Simulation summary

According to r2SCAN, CuScOS (space group P222_1, No. 17) has an energy spacing of the two uppermost valence bands of 0.00 eV.

According to r2SCAN, the sodium cadmium scandium fluoride NaCdScF6 (space group P4_2nm, No. 102) has an energy spacing of the two uppermost valence bands of 0.00 eV.

At the r2SCAN level, K2Li2SeS (space group P4mm, No. 99) shows an energy spacing of the two uppermost valence bands of 0.00 eV.

According to r2SCAN+rVV10, the sodium copper zinc chloride NaCuZn2Cl6 (space group C2/c, No. 15) has an energy spacing of the two uppermost valence bands of 0.00 eV.